{"compound": "Al1 Na2 Si1", "space_group": "P4/nmm", "system": "compare: mixture", "method": "LDA against the same mixture", "energy in LDA above the mixture of its competing phases [meV per atom]": 21}